Calculated properties

Calculations on MoO((CH3)3CN)(ads) on Mo(111) with rev-vdW-DF2 yield a shortest Mo(adsorbate)–Mo(surface) bond length of 2.46 Å, a shortest N-Mo distance (adsorbate N, surface Mo) of 2.10 Å, a shortest O-Mo distance (adsorbate O, surface Mo) of 2.05 Å, a carbon–carbon bond length in the adsorbate of 1.54 Å, an adsorbate Mo–N bond length of 2.03 Å and an adsorbate C–N bond length of 1.48 Å.